Simulation summary

[rMGGAC] monoclinic Ag2GeS3 (Cc): hole effective mass (harmonic mean over directions) = 0.583 m_e
[GFN1-xTB (tight binding)] monoclinic WMo2S2Se4 (Cm) (remark: doubtful: it relaxed to a cell whose proportions differ from the given one's by over 8%; without LO-TO splitting): highest optical phonon frequency at Γ = 379 cm^-1
[MN12-L] Sr2BiI (R-3m): average electron effective mass = 0.25 m_e
[DFT (r2SCAN)] tetragonal CaNb2In4 (I4/mmm): electronic DOS in a window of about ±0.2 eV centered on the Fermi energy = 0.550 states/eV per atom, modulus of rigidity (Hill average) = 52.42 GPa, isotropic Young's modulus in the Voigt–Reuss–Hill (VRH) scheme = 132.2 GPa, c11 = 135.9 GPa, c12 = 83.68 GPa, c13 = 54.23 GPa
[PET-OMAD-S (machine-learned potential)] monoclinic HgZn4S2Te3 (Cm): lowest zone-centre optic mode frequency (negative when imaginary) = 27.86 cm^-1
[DFT (r2SCAN)] monoclinic Ca2ZrSnPN3 (Pm): volume per atom = 16 A^3/atom
[AM05] cubic La6C2InSb (Fm-3m): ΔEf = -0.5 eV/atom
[DFT (LDA)] trigonal Sb3Ga3N5As (P3m1): electronic DOS in a window of about ±0.4 eV centered on the Fermi energy = 0.220 states/eV per atom